Computed values

(100) Mg3La2Co2 surface in C2/m, monoclinic, film 9.9 angstroms in thickness
functional: PBEsol+DMFT
computed energy band gap: 0.00 eV